According to RPBE on rescaled r2SCAN geometries, a free-standing 0.21 nm thick (110) film of AlIr (#221) (1 monolayer) has a DOS at EF of 1.05 states/(eV atom).

At the r2SCAN-D4//ωB97X-D3(BJ) level, the gas-phase dissociative ionization e⁻ + AlBr3(thf) → AlBr3⁺ + THF + 2 e⁻ (thf: tetrahydrofuran) (remark: not checked against measurements) shows a minimum energy thermochemically required for the reaction at 0 K of 11.76 eV.

According to PBEsol, the Σ51 (117)[1-10] symmetric tilt grain boundary in rock-salt MgO (remark: not checked against measurements) has a W_sep (work of separation) of 1.11 J/m^2.

According to harmonic transition-state theory on RPBE//rev-vdW-DF2, dissociation of adsorbed N2 into 2 adsorbed N atoms on Co(0001) has a lg(k_fwd/s⁻¹) at 200 °C of -10.7, a lg(k_fwd/s⁻¹) at 300 °C of -6.7, a lg(k_fwd/s⁻¹) at 400 °C of -3.9, a log10 kb (s⁻¹ per site, unit coverages) at 300 °C of -3.7 and a log10 of the reactive sticking coefficient at 300 °C of -21.3.

According to rev-vdW-DF2, O2 adsorbed on Ru(0001) precovered with 1.3 dmbd per nm² (1.59 nm² cell, dmbd: 2,3-dimethylbutadiene) (remark: an adsorbed state may be short-lived) has a net QTAIM charge on the adsorbate of -0.87 e, a change in work function due to adsorption of 0.18 eV and a largest harmonic frequency of the adsorbed species of 611 cm⁻¹.

At the binary-encounter-Bethe (BEB) theory on Hartree-Fock orbitals with an ωB97M-V threshold level, gaseous Hf(NEt2)2 (name: bis(diethylamido)hafnium) (remark: not checked against measurements; Hartree-Fock's electronic state may differ from DFT's) shows a rate coefficient for ionization by electron impact (Maxwell–Boltzmann distribution, k_BT_e = 2 eV) of 3.3e-15 m³/s, a rate coefficient for ionization by electron impact (Maxwell–Boltzmann distribution, k_BT_e = 3 eV) of 1.4e-14 m³/s, a rate coefficient for ionization by electron impact (Maxwell–Boltzmann distribution, k_BT_e = 5 eV) of 5.9e-14 m³/s and a rate coefficient for ionization by electron impact (Maxwell–Boltzmann distribution, k_BT_e = 10 eV) of 2.4e-13 m³/s.

According to r2SCAN-D4//ωB97X-D3(BJ), the process e⁻ + HfCl4(PH3) → HfCl4⁻ + PH3 (DEA, gas phase) (remark: not checked against measurements) has a minimum energy thermochemically required for the reaction at 0 K of -0.73 eV.

According to scalar-relativistic r2SCAN, an isolated neutral Ag–Ta atom pair (spin treatment: unrestricted, state: lowest found) has a net number of unpaired electrons at 0.4 Å of 4, a net number of unpaired electrons at 0.45 Å of 4, a net number of unpaired electrons at 0.5 Å of 4, a net number of unpaired electrons at 0.6 Å of 6, a net number of unpaired electrons at 0.7 Å of 6 and a net number of unpaired electrons at 0.8 Å of 4.

According to r2SCAN, an O atom (bonded to 3 In; to 4 In without the defect; 3.17 Å from the defect) at an O vacancy (charge 0; the missing O was bonded to 3 In; nearest metals In at 1.8 Å, In at 2.3 Å, In at 2.3 Å, In at 3.1 Å and In at 3.6 Å) in amorphous In-Ga-Zn oxide (In:Ga:Zn = 10:1:1) (remark: not checked against measurements; a learned potential made the glass; it may ionize in a larger cell; with the core hole its sign may differ) has an initial-state chemical shift of the O 1s binding energy from its mean in the defect-free film of -0.34 eV and an initial-state ΔBE(O 1s) vs. the same atom without the defect of -0.08 eV.

According to r2SCAN, a Ga atom (bonded to 5 O; 3.27 Å from the defect) at interstitial H (charge -1; as H on metal; nearest metals Zn at 1.7 Å, Zn at 1.7 Å, In at 2.6 Å, Ga at 3.3 Å and Zn at 3.3 Å) in a-InGaZnO4 (remark: such values missed their lab check; a learned potential made the glass; usually not the lowest form at this charge) has a ⁷¹Ga quadrupole coupling C_Q (eQV_zz/h) of 13.4 MHz and an electric-field-gradient (EFG) asymmetry η of 0.42.

At the B2GP-PLYP-D3(BJ)//ωB97X-D3(BJ) level, the gas-phase dissociative ionization e⁻ + Ge(OH)(acac) → Ge(acac)⁺ + OH + 2 e⁻ (acac: acetylacetonato) (remark: not checked against measurements) shows a minimum energy thermochemically required for the reaction at 0 K of 9.82 eV.

According to r2SCAN-D4//ωB97X-D3(BJ), the gas-phase dissociation ZrF4(SMe2) → ZrF3(SMe2) + F (remark: not checked against measurements) has an energy required to break the bond at T = 0 K of 6.70 eV.

According to DD-PBE0 on HSE06 geometries, substitutional Au paired with substitutional C in silicon-I (charge -1, spin 1, about C3v symmetry, nucleus: Si with 4 Si at 2.36 Å, 6.22 Å from the atom with the most spin, mean of 3 alike) (remark: the isotropic part lacks core polarization) has a ²⁹Si isotropic hyperfine coupling constant of -6.45 MHz and an anisotropic ²⁹Si hyperfine constant b (A∥ = a + 2b) of -1.26 MHz.

According to r2SCAN, an In atom (bonded to 5 O; 3.68 Å from the defect) at an O vacancy holding one H (charge -1; as H on metal; the missing O was bonded to 3 In and 1 Ga; nearest metals In at 1.8 Å, In at 2.4 Å, Ga at 2.6 Å, In at 3.5 Å and In at 3.6 Å) in amorphous phase of In-Ga-Zn-O with 2:1:1 cation stoichiometry (remark: not checked against measurements; a learned potential made the glass; it may ionize in a larger cell; metals trap two of the electrons, and in HSE06 such forms are almost never as stable as charge +1; includes a lasting rearrangement of the glass; without the cell's charged background, about 0.2 eV higher per unit of positive charge; with the core hole its sign may differ) has an initial-state chemical shift of the In 1s binding energy from its mean in the defect-free film of -0.58 eV and an initial-state ΔBE(In 1s) vs. the same atom without the defect of 0.07 eV.

According to ωB97M-V//ωB97X-D3(BJ), the gas-phase DI channel e⁻ + SbO2Br → 2e⁻ + SbOBr⁺ + O (remark: not checked against measurements; unsure, as CCSD(T) disagrees) has a minimum energy thermochemically required for the reaction at 0 K of 11.81 eV.

According to r2SCAN+rVV10, the etch step (*O)3SiF + HF(g) + iPrOH(g) → (*O)2SiF2 + *OH + CH3(CH(CH3)(OH))(g) (HF breaking the Si-O back bond, with iPrOH as the proton's relay) on hydroxylated α-cristobalite SiO2(101) (4.9 OH/nm², single silanols) (cell area 1.63 nm²) (remark: not checked against measurements) has a pre-reaction coadsorption energy of the two molecules (negative values indicate binding) of -1.51 eV, a net energy change from isolated reactants to isolated products of 0.05 eV, a ΔEr for the most favorable site identified (isolated reactants → isolated products) of -0.45 eV and a ΔE_rxn from isolated reactants to adsorbed products (before desorption) of -0.72 eV.